DFT results

formula, symmetry, case, method, remark, result, expt.
Al4 As3 P1, "P-4m2, tetragonal", "substitutional Si impurity at the P site, 1 in 4", r2SCAN+D3(BJ)-ATM, doubtful, net spin moment of the cell 0.259 μB; largest spin moment on one atom 0.069 μB, -
theta-tantalum mononitride, "P-6m2, hexagonal", "(11-20) face, 5.9 Å film", DFT-r2SCAN, -, work function 4.5 eV, "TaN (phase not stated): work function = 4.3 eV (film, approximate, gate metal)"
Li3As (lithium arsenide), "P63/mmc, hexagonal", "(0001) face, 15.6 Å film", DFT-HSE06, -, ionization energy 3.3 eV, -
Cu1 K1 Te1, -, "(11-20) thin film, about 11 Å thick (on the ordered crystal's own axes), with Na for the outermost K", HISS, -, electron affinity 2.8 eV, -
Ag1 Au1 Pd1 Y1, "I-4m2, tetragonal", -, DFT-PBEsol, -, lowest optical phonon at the zone centre (negative if imaginary) 99.73 cm⁻¹, -
Au1 Zr1, "P4/nmm, tetragonal", "substitutional Pd impurity at the Au site, 1 in 16", DFT-r2SCAN, -, density of states within about 0.4 eV of the Fermi level 0.514 states/eV per atom, -
Au2 Br1 I1, "Cmme, orthorhombic", "neutral I self-interstitial, 32-atom cell", r2SCAN+D3(BJ), -, largest shift of a host atom 3.331 Å, -
Ca2 Ir1 La2, "P2/m, monoclinic", "substitutional Rh impurity at the Ir site, 1 in 6", r2SCAN+SOC, doubtful: it includes the strain energy of another functional's geometry, substitution energy 0.1 eV, -
Ba1 O5 Ru1 Sr2, "Imm2, orthorhombic", -, DFT-PBEsol, -, formation energy -2.3 eV per atom, -
Pd, Fm-3m, "Ti substituting for Pd, 1 in 27", DFT-HSE06, -, substitution energy -4.3 eV, -
NiAs-type scandium monotelluride, -, "(11-20) face, 6.1 Å film", DFT-r2SCAN, -, mean distance to the nearest neighbour 2.845 Å; distance between the film's outermost nuclei 4.385 Å; shortest distance between two atoms 2.802 Å, -
Al2 Ni3 Pd1 Zr2, "P3m1, trigonal", "neutral Ni-on-Al antisite (next to 6 Ni), 32-atom cell", DFT (LDA), -, density of states within about 0.4 eV of the Fermi level 0.646 states/eV per atom, -
Ni1 Rh1 V1 Zn1, "P4mm, tetragonal", "(110) face, 3.8 Å film", DFT-HSE06, doubtful: it includes the strain energy of another functional's geometry, surface energy 2.0 J/m², -
Al2 Ga3 N2 Sb3, "Cm, monoclinic", "(010) face, 7.7 Å film", DFT (LDA), -, surface energy 0.2 J/m², -
Mg1 P2, "Pna21, orthorhombic", "neutral P vacancy (site 2 of 2), 48-atom cell", DFT-HSE06, -, calculated widest gap near the Fermi level 0.906 eV; calculated gap between filled and empty levels 0.906 eV; net spin moment of the cell 1 μB; largest spin moment on one atom 0.229 μB, -
Br2 F1 Y1, "P63/mmc, hexagonal", "2D form, 3 layers", N12, -, calculated smallest direct gap 3.886 eV, -